Calculated properties

When InGaAl2N4 (space group P3m1) is calculated with DFT-LDA, the Hill shear modulus is 94.41 GPa, the Hill-averaged Young's modulus is 242.5 GPa, the C11 is 320.8 GPa, the C12 is 124.9 GPa and the C13 is 103.9 GPa.

When LaPd2Ge3 (space group P6/mmm) is calculated with PET-OMat-S (machine-learned potential), the Hill shear modulus is 19.44 GPa, the Hill-averaged Young's modulus is 54.59 GPa, the C11 is 121.5 GPa, the C12 is 85.19 GPa, the C13 is 71.47 GPa and the C33 is 156.9 GPa.